DFT results

MnCuSb2 (space group P-3m1, #164) by DFT (r2SCAN) -> maximum local magnetic moment 3.67 Bohr magnetons, spontaneous magnetization 0.00 T, unsigned degree of spin polarisation at EF 0.0 %, energetic preference for ferromagnetism over the lowest-lying alternative ordering -48 meV per magnetic atom
Fr2CsYBr6 (space group Fm-3m) by G0W0 with spin-orbit coupling -> calculated energy band gap 6.6 eV